Calculated properties

Experiment gives unstrained InSe (rhombohedral, R3m) a smallest direct gap of 1.35 eV. PBE+D3(BJ) predicts that gamma-InSe in R3m (+3% uniaxial strain along [0001], other dimensions held) has a calculated smallest direct gap of 0.451 eV.
GW (G0W0 from PBE) predicts that TiSnS<sub>4</sub> in P3m1 has a calculated smallest direct gap of 1.602 eV.